DFT results

Crystal & Symmetry & Method & Result \\
\hline
LiMgBeH$_{5}$ & C2/c & r²SCAN & closest Be–H contact distance 1.44 angstrom; closest Li–H contact distance 1.79 angstrom; closest Mg–H contact distance 1.82 angstrom \\
Nb$_{2}$Br$_{8}$Cl & P$\bar{1}$ & r2SCAN+rVV10 & closest Nb–Br contact distance 2.43 angstrom; closest Nb–Cl contact distance 2.47 angstrom \\